Calculated properties

## the aqueous equilibrium [Ru(OH)4(H2O)2] + C4H6O6 ⇌ [Ru(C4H3O6)(OH)(H2O)2] + 3 H2O, ligand, in any protonation state: L-tartrate
ωB97M-V/SMD//B3LYP-D4 with 12 explicit outer waters results
remark: not checked against measurements, and ωB97M-V/SMD's mean absolute error on binding constants is 2.5 log units
log10 of the equilibrium constant at 25 °C: 6.7
standard Gibbs energy of reaction at 25 °C: -38.0 kJ/mol

## substitution step from [MoO(OH)₃(H₂O)] + C₅H₈O₂ to [MoO(C₅H₇O₂)(OH)₂(H₂O)] + H₂O in water, ligand, in any protonation state: acetylacetonate
PBE0-D3(BJ)/SMD//B3LYP-D4 with no outer waters results
remark: not checked against measurements, and ωB97M-V/SMD's mean absolute error on binding constants is 9.3 log units
log10 of the equilibrium constant at 25 °C: 5.7

## aqueous-phase conversion of [Ge(H₃SiO₄)(OH)₄]⁻ to [Ge(H₃SiO₄)₂(OH)₃]⁻ by H₄SiO₄ with release of H₂O, ligand, in any protonation state: silicate
ωB97M-V/SMD//B3LYP-D4 with no outer waters results
remark: not checked against measurements, and ωB97M-V/SMD's mean absolute error on binding constants is 9.3 log units
log10 of the equilibrium constant at 25 °C: 0.8
standard Gibbs energy of reaction at 25 °C: -4.6 kJ/mol

## aqueous equilibrium [VO(C2HO4)(OH)(H2O)2]⁺ + C2H2O4 ⇌ [VO(C2HO4)(C2H2O4)(OH)(H2O)2]⁺, ligand, in any protonation state: oxalate
ωB97M-V/C-PCM//B3LYP-D4 with no outer waters results
remark: not checked against measurements, and ωB97M-V/SMD's mean absolute error on binding constants is 9.3 log units
log10 of the equilibrium constant at 25 °C: -4.1